{"compound": "amorphous SiO2 with 2.1 OSiMe3 and 2.1 OH per nm²", "system": "etch step (*O)3Si(OH) + HCl(g) → (*O)2SiCl(OH) + *OH (HCl breaking the Si-O back bond), at the Si that starts bonded to O at 1.61, O at 1.61, O at 1.62 and O at 1.65 Å, whose 1.65 Å bond breaks, 1.45 nm² cell", "method": "HSE06-D3(BJ)//r2SCAN+rVV10", "remark": "r2SCAN+rVV10 missed its lab check on barriers; one patch of a glass that a learned potential made; one site of one small amorphous model; the reference surface relaxed to a lower form", "activation barrier (from the adsorbed state) [eV]": 2.06, "transition-state energy (relative to the separated reactants) [eV]": 1.73, "reverse barrier [eV]": 0.22, "overall barrier (largest rise from any state to a later one) [eV]": 2.06}
{"compound": "amorphous Si3N4 surface with 4.3 F/nm² and 4.3 NH/nm²", "system": "etch step (*N)2SiF2 + FNO(g) → (*N)SiF3 + *N(NO) (FNO breaking the Si-N back bond; once the site has reacted with 1 HF), 1.16 nm² slab cell, reaction at the Si with starting bonds of 1.58 and 1.58 Å to F and 1.72 and 1.74 Å to N, of which the 1.72 Å one is cleaved", "method": "r2SCAN+rVV10", "remark": "this method missed its lab check on barriers; a lower path may exist; its edge-sharing tetrahedra may be unusually reactive; one patch of a glass that a learned potential made; one site of one small amorphous model; the surface is metastable, as it has a lower form", "activation barrier (from the adsorbed state) [eV]": 0.69, "transition-state energy (relative to the separated reactants) [eV]": 0.21, "reverse barrier [eV]": 1.41, "overall barrier (largest rise from any state to a later one) [eV]": 0.69}
{"compound": "bare Cu(111)", "system": "reaction imidazole → N2C3H3* + H* (by N-H scission), 0.88 nm² cell", "method": "RPBE//r2SCAN+rVV10", "remark": "r2SCAN+rVV10 missed its lab check on barriers", "activation barrier (from the adsorbed state) [eV]": 1.89, "transition-state energy (relative to the separated reactants) [eV]": 1.82}
{"compound": "bare (10-10) facet of AlN", "system": "etch step (*Cl)2(*N)AlCl → the surface without it + AlCl3(g) (AlCl3 leaving; once the site has reacted with 3 Cl2), 0.93 nm² supercell", "method": "rev-vdW-DF2//r2SCAN+rVV10", "remark": "not checked against measurements; no saddle was found", "activation barrier [eV]": 2.43}
{"compound": "H/Si(100)-(2×1) with one H at each end of every dimer", "system": "reaction Si-H* + SiH3(NSi2H6) → Si-NSi2H6* + SiH4 (ligand's swap with surface hydrogen), cell area 1.18 nm²", "method": "rev-vdW-DF2//r2SCAN+rVV10", "remark": "not checked against measurements; the saddle covers only part of the step", "activation barrier (from the adsorbed state) [eV]": 1.54, "transition-state energy (relative to the separated reactants) [eV]": 1.06, "reverse barrier (from the adsorbed products) [eV]": 1.44, "overall barrier (largest rise from any state to a later one, desorption included) [eV]": 1.54}
{"compound": "hydroxylated m-ZrO2(-111) (4.5 bridging OH nm⁻²)", "system": "reaction O-Hf(NMe2)3* + H2O → O-Hf(NMe2)2(OH)* + HNMe2 (co-reactant's ligand exchange; following O-H* + Hf(NMe2)4 → O-Hf(NMe2)3* + HNMe2; the grafted Hf is bonded to two O of the surface), 1.33 nm² supercell", "method": "HSE06-D3(BJ)//r2SCAN+rVV10", "remark": "r2SCAN+rVV10 missed its lab check on barriers; the barrier may be largely the molecule's release from another site", "activation barrier (from the adsorbed state) [eV]": 1.33, "transition-state energy (relative to the separated reactants) [eV]": 0.15, "reverse barrier (from the adsorbed products) [eV]": 0.97}
{"compound": "amorphous Si2N2O with 1.7 NH2, 3.4 OH and 3.4 NH per nm²", "system": "reaction NH2* + aniline → NHPh* + NH3 (surface group's replacement), 1.18 nm² cell", "method": "rev-vdW-DF2//r2SCAN+rVV10", "remark": "not checked against measurements; a higher saddle may lie on the way; its edge-sharing tetrahedra may be unusually reactive; one patch of a glass that a learned potential made", "activation barrier (from the adsorbed state) [eV]": 1.54, "transition-state energy (relative to the separated reactants) [eV]": 0.75, "reverse barrier (from the adsorbed products) [eV]": 1.34, "overall barrier (largest rise from any state to a later one, desorption included) [eV]": 1.54}
{"compound": "H-passivated Si(001)-(2×1)", "system": "reaction GeH4(g) + H* → GeH3* + H2(g) (exchange with a surface group; the molecule's Ge atom gives one of its own H atoms to the leaving group, and takes the surface's) at a surface Ge atom next to Si, 2.36 nm² supercell", "method": "rev-vdW-DF2//r2SCAN+rVV10", "remark": "not checked against measurements", "activation barrier (from the adsorbed state) [eV]": 1.94, "transition-state energy (relative to the separated reactants) [eV]": 1.75, "reverse barrier (from the adsorbed products) [eV]": 2.25, "overall barrier (largest rise from any state to a later one, desorption included) [eV]": 1.94}